{"compound": "bare θ-TaN(0001), ending in Ta", "system": "surface Ta atom (bonded to 3 N, and to Mo of the adsorbate; level with the adsorbate-free surface's top heavy atom) beside reacted MoCl5 (split into Cl2Mo (on Ta) and 3 × Cl (on Ta)), surface concentration Γ = 1.12 nm⁻²", "method": "RPBE ΔSCF on r2SCAN+rVV10 geometries", "remark": "its lab check passed, but had no case like this; the surface is metastable, as it has a lower form; its calibration, in a metal, may not carry over; other products may be lower", "Ta 4f7/2 core-level binding energy relative to EF (calibrated against one experimental peak) [eV]": 22.23}
{"compound": "bare Ta(110)", "system": "surface Ta atom (bonded to 10 Ta, and to Si of the adsorbate; level with the adsorbate-free surface's top heavy atom) beside reacted SiF4 (split into F3Si (on Ta) and F (on Ta)), coverage 0.81 per nm²", "method": "RPBE ΔSCF on r2SCAN+rVV10 geometries", "remark": "its lab check passed, but had no case like this; other products may be lower", "Ta 4f7/2 core-level binding energy relative to EF (calibrated against one experimental peak) [eV]": 21.64, "Ta 4f7/2 binding energy shift relative to the substrate peak [eV]": 0.08}